{"compound": "sodium and gallium co-doped ZnO, hexagonal BN-like polymorph with planarity enforced, 16.7% and 16.7% of cation sites respectively", "system": "unstressed, disorder represented by a single Zn32Na8Ga8O48 quasirandom cell", "method": "PBEsol", "remark": "not checked against measurements", "ΔE relative to wurtzite [meV per formula unit]": 75.5}